Simulation summary

Compound	Case	Functional	Adsorbate Bader charge (all original atoms) [e]	Adsorption-induced work function change [eV]
SiH₂I₂ on clean Pd(111)	coverage 0.95 per nm², reacted: split into SiH (on Pd), H (on Pd) and 2 × I (on Pd), 1 Si-H and 2 I-Si bonds opened	r2SCAN+rVV10	1.04	-0.47